{"formula": "tetragonal CaAuBi2 (100) surface", "sg": "#139", "case": "4.7 Å film", "xc": "r²SCAN", "remark": "doubtful", "work function [eV]": 4.02}
{"formula": "trigonal Nb6CN2 (10-10) surface", "sg": "#162", "case": "13.8 Å film", "xc": "r²SCAN", "work function [eV]": 3.58}
{"formula": "orthorhombic HfMoN2 (100) surface", "sg": "#62", "case": "8.1 Å film", "xc": "GGA-PBEsol", "remark": "doubtful: the cell's symmetry or starting geometry may have kept it from a lower structure", "work function [eV]": 4.46}
{"formula": "ZrIr2Zn", "sg": "Fm-3m", "case": "(110) surface, 6.6 Å film", "xc": "r²SCAN+SOC", "work function [eV]": 4.49}